First-principles data

At the DFT (PBEsol) level, CdHg2Te3 in Imm2 ((010) in-plane biaxial strain of -3%) shows an energy relative to the unstrained cell of 13.19 meV/atom and a mean in-plane stress, positive in tension of -2.006 GPa. According to PET-MAD-S 1.6 (machine-learned potential), KTlIn2C2 in P-6m2 has a bulk modulus of 49 GPa.